Calculated properties

| compound | space group | system | functional | remark | result |
|---|---|---|---|---|---|
| cubic SrO (strontium monoxide) | Fm-3m | (100)-oriented surface, slab thickness 15.5 Å, 1×1 surface unit cell, geometry optimized, interplanar distance at the cut 2.58 Å, mixed Sr/O termination on both faces | DFT (r2SCAN) | may be a surface state | ionization potential (IP) of the highest occupied state 3.75 eV |
| AlN | P63mc | cleavage through a sheet of Te on N sites in the (10-10) plane, wurtzite structure, 1.62 Te per nm² or 1 per 4 primitive cells of the plane, neutral cell, cut between atomic planes 1.79 Å apart, with Al and N outermost on both sides, with Te on the relaxed surface after cleaving | DFT (r2SCAN) | may depend on the slab's thickness; may be a surface state | ionization energy from the highest occupied level of the Te-containing surface 4.17 eV |